Computed values

At the LC-ωPBE level, HfSn₂PtS₈ (C2/m, #12) shows a calculated band gap of 5.99 eV.
According to DFT-PBEsol, Ti2MoGa (P4/mmm) (on the lattice of Ti2MoAl) has a calculated band gap of 0.00 eV.
According to DFT-PBEsol, Cu₂HgSnSe₃Te (Cm, #8) has a calculated band gap of 0.00 eV.
At the r²SCAN+rVV10 level, InGa4P3As2 (R3m) (+0.5% uniaxial strain along [11-20]) shows a calculated band gap of 1.17 eV.